crystal, functional, valence offset (film less substrate) [eV], conduction offset (film less substrate) [eV]
mercuric fluoride (111) [Fm-3m]/molybdenum diselenide (0001) [P6_3/mmc] heterojunction, r²SCAN+rVV10 with HSE06 band edges, -2.28, -1.20